Simulation summary

amorphous form of InGaZnO4, In atom (bonded to 6 O; 3.55 Å from the defect) at interstitial H (charge -1; as H on metal; nearest metals Zn at 1.6 Å, Ga at 1.7 Å, Zn at 3.0 Å, Zn at 3.2 Å and Ga at 3.3 Å) | HSE06 on r²SCAN geometries (remark: such values missed their lab check, which had only other elements; a learned potential made the glass; usually not the lowest form at this charge) | nuclear quadrupole interaction constant C_Q(¹¹⁵In) 248 MHz